First-principles data

| Formula | Space group | Case | Method | Result |
|---|---|---|---|---|
| tetragonal CuAgAl2Se4 | I-4 | - | TASK | electron effective mass 0.20 m_e |
| Cd4S2SeTe | R3m | +1.5% uniaxial strain along [1-100], other dimensions held | PET-OMAD-S (machine-learned potential) | energy relative to the unstrained cell 1.389 meV/atom; uniaxial stress, positive in tension 1.081 GPa |
| tetragonal HgZnTe2 | I-42d | - | DFT-LDA | calculated band gap 0.16 eV |
| hexagonal WV2C2Si | P63/mmc | - | WC | formation energy -0.34 eV/atom |
| tetragonal Au2In | I4/mmm | - | r2SCAN meta-GGA | volume 19.4 Å³/atom |
| orthorhombic SrMgAgAl2 | Imm2 | - | HSE06 hybrid DFT | density of states within about 0.2 eV of the Fermi level 0.408 states/eV per atom |
| hexagonal VTaCB | P-6m2 | - | LAK | volume 12.9 Å³/atom |
| tetragonal GeTe2 | I4/mcm | - | r2SCAN meta-GGA | lattice constant a 6.729 Å; lattice constant c 7.510 Å; density 6.403 g/cm³; mean distance to the nearest neighbour 2.930 Å; mean distance from Ge to its 8 nearest neighbours 3.185 Å |